## RbKS3 (space group Cmc2_1)
revTPSS results
formation energy per atom: -0.86 eV per atom